DFT results

Si4 Ti3 V1 (Pmmm) was studied in LDA+SOC, where its DOS within ~0.2 eV of E_F equals 0.651 states/eV per atom.